According to PET-OMAD-S (machine-learned potential), neutral copper in an interstitial position in Cd₂ZnTe₃ (space group P1) (36-atom supercell, referenced to the pure elements) has a ΔEf of 1.2 eV.
At the GAM level, iridium incorporated on the palladium sublattice in L12 Pd₃Sn (space group Pm3̄m) (sublattice concentration 1/24) shows a ΔE_sub of 1.2 eV.
According to PBEsol, a (100)-oriented film of SrMgAg₅ (around 7 Å in thickness) has a work function Φ of 4.1 eV.
At the PET-OMat-S (machine-learned potential) level, Mo₄InGeC₂ (space group P6̄m2) shows an E_form of -0.1 eV atom⁻¹.
According to PBEsol, the (112̄0) surface of IrCo₃Ni (space group R3m) (thickness t = 5.1 Å) has a magnetic moment of 1.3 μ_B/atom.
At the r²SCAN+D3(BJ)-ATM level, NbCu₂ (space group P6/mmm) shows a mean atomic volume of 13 Å³ per atom.
According to r²SCAN, CaMg₂Rh (space group Pnma) has a DOS near EF (about ±0.4 eV) of 0.462 states/eV per atom.
At the HSE06 level, the (110) surface of Sc5FeZn4 (space group P4/mmm) (9.1 Å film) shows a DOS near EF (about ±0.2 eV) of 0.489 states/eV per atom, a spin polarisation of the electronic states near the Fermi level of -19.42 % and a highest spin moment of any atom of 2.767 Bohr magnetons.
According to vdW-DF2, Pt substituting for Ni in Ni2Si3 (space group P63/mmc) (1 in 12) (remark: doubtful: it includes the strain energy of another functional's geometry) has a ΔE_sub of -0.2 eV.
According to r²SCAN, Mn₄Fe₂PtNi₃ (space group P4mm) (remark: doubtful: it relaxed to a cell whose proportions differ from the given one's by over 8%) has a mean atomic volume of 13 Å³ per atom.
At the LDA level, the (101̄0) surface of Os₂B₃ (space group P6₃/mmc) (thickness t = 10.1 Å) shows a calculated energy band gap of 0.0 eV.
At the r²SCAN level, Sc2N (space group P63mc) shows a mean atomic volume of 16 Å³ per atom.
According to rev-vdW-DF2, a 2D form of Hf₂ZrS₃Se₃ (space group P31m) (3L) has an orientationally averaged effective hole mass (harmonic average) of 0.209 mₑ.
At the r²SCAN+D3(BJ) level, the (112̄0) surface of HgGaSbTe (space group R3m) (thickness t = 6.6 Å) shows a CBM depth below vacuum of 4.5 eV.
According to LDA (VWN)+U, MnPtSe2S2 (space group P2/m) (remark: not the ground state; doubtful: it includes the strain energy of another functional's geometry) has a mixing energy relative to MnPtSe₄ and MnPtS₄ in the P2/m structure of 13.86 meV per atom.
At the EV93 level, the (11-20) surface of YInSe2 (space group R3m) (4.0 Å film) shows an E_vac − E_VBM of 4.9 eV.
According to PBEsol, silicon incorporated on the gallium sublattice in alpha-Ga₂O₃ (sublattice concentration 1/16) has a ΔE_sub of -0.3 eV.
According to LDA (VWN), Sr₂Ag₂Ge (space group C2/c) has a DOS near EF (about ±0.2 eV) of 0.256 states/eV per atom.
At the OFR2 level, scandium incorporated on the tellurium sublattice in hexagonal GaTe (space group P6₃/mmc) (sublattice concentration 1/16) (remark: doubtful: it includes the strain energy of another functional's geometry) shows a ΔE_sub of 1.9 eV.
At the OFR2 level, ScZrZn2 (space group Fm-3m) shows a calculated energy band gap of 0.0 eV.
At the r²SCAN level, niobium incorporated on the titanium sublattice in ε-Ti₂N (sublattice concentration 1/16) shows a ΔE_sub of 0.7 eV.
According to r²SCAN, Mn₂Rh₆B (space group Fm3̄m) has a mean atomic volume of 13 Å³ per atom.
At the B1WC level, m-ZrO₂ shows a calculated widest band gap in the vicinity of the Fermi level of 5.058 eV and a calculated ε(lowest unoccupied) − ε(highest occupied) of 5.058 eV. Experiment gives it a band gap of 5.83 eV (monoclinic, direct).
According to SCAN+rVV10, Zr₂GaSb₃ (space group P4̄m2) has a DOS near EF (about ±0.4 eV) of 0.359 states/eV per atom.